{"formula": "CaCu2O4Si", "sg": "I-42m", "xc": "HSE", "remark": "doubtful: it relaxed to a cell whose proportions differ from the given one's by over 8%", "elastic constant C13 [GPa]": 96.01, "elastic constant C33 [GPa]": 88.49, "elastic constant C44 [GPa]": 48.46, "Poisson's ratio (Hill average)": 0.365, "longitudinal speed of sound in a polycrystal [km/s]": 5.665, "transverse speed of sound in a polycrystal [km/s]": 2.609}
{"formula": "CaO8TeZr2", "sg": "Cmmm", "xc": "LAK", "remark": "doubtful: it includes the strain energy of another functional's geometry", "formation energy [eV per atom]": -2.9}